Computed values

| compound | space group | system | theory | remark | ²⁷Al quadrupolar coupling constant [MHz] | EFG asymmetry (Vxx − Vyy)/Vzz | spin density integrated over the atom's Voronoi cell [electrons] | net s-electron spin within the atom's projector augmented-wave sphere [electrons] | site-projected net spin of p character (PAW sphere) [electrons] | atomic d spin population ρd (PAW sphere) [electrons] |
|---|---|---|---|---|---|---|---|---|---|---|
| θ-aluminium oxide | C2/m | vacancy on the Al sublattice (V_Al), charge 0, spin 3/2, on the Al site with 4 O at a mean 1.77 Å, about C2 symmetry, nucleus: Al with 4 O at 1.75 to 1.79 Å, 3.4 Å from the atom with the most spin, mean of 2 alike | HSE06 | the ground state is unsure | -7.61 | 0.26 | -0.003 | -0.002 | -0.003 | 0.001 |